[DFT-r2SCAN] Co₄Ni₈Cu (C2/m, #12): lattice constant a = 7.664 Å, unit cell dimension b = 3.543 Å, cell parameter along the c axis = 10.24 Å, density = 9.186 g/cm³, mean nearest-neighbor separation = 2.437 Å, angle β between the conventional lattice vectors a and c = 92.27 °
[DFT-PBEsol] W₃Nb₃Pt₂ (P4̄m2, #115): lattice constant a = 4.006 Å, cell parameter along the c axis = 8.011 Å, density = 15.77 g/cm³, mean nearest-neighbor separation = 2.802 Å, mean bond length at the Nb site for 12-fold coordination = 2.841 Å
[DFT-r2SCAN] WVO₄ (Pbcn, #60) (remark: not the ground state): lattice constant a = 4.495 Å, unit cell dimension b = 11.59 Å, cell parameter along the c axis = 4.850 Å, density = 7.852 g/cm³, mean nearest-neighbor separation = 1.930 Å, shortest interatomic distance d_min = 1.881 Å
[DFT-r2SCAN] SrMgIrGe2 (I-4m2): lattice constant a = 4.234 Å, cell parameter along the c axis = 11.26 Å
[DFT-PBEsol] Mn3Ge (I4/mmm), Ni substituting for Mn (site 1 of 2), 1 in 24: lattice constant a = 3.665 Å, cell parameter along the c axis = 6.979 Å, ⟨dNN⟩ (dopant site, 12-fold coordination) = 2.535 Å, relative variation of the volume per atom = -0.465 %
[DFT-r2SCAN] Ca2GaGeAs (P21/m), P substituting for Ge, 1 in 6: lattice constant a = 7.337 Å, unit cell dimension b = 4.115 Å, cell parameter along the c axis = 8.994 Å, ⟨dNN⟩ (dopant site, 2-fold coordination) = 2.428 Å, relative variation of the volume per atom = -0.698 %
[DFT-r2SCAN] Fe₃PtPdNi₁₁ (Pmm2, #25): lattice constant a = 3.571 Å, unit cell dimension b = 7.145 Å, cell parameter along the c axis = 7.167 Å
[DFT-r2SCAN] Na₂InBiI₆ (R3, #146): lattice constant a = 8.062 Å, cell parameter along the c axis = 22.39 Å